DFT results

crystal  space group  system  method  result
Hf3Rh  Cmcm  -  mBEEF  computed band gap 0.00 eV
Mn3Co4Pt  P-4m2, tetragonal  +3% shear deformation between [100] and [001]  PBEsol+DMFT  largest lasting moment of a d shell in the paramagnet 2.838 μB; largest instantaneous moment of a d shell 3.207 μB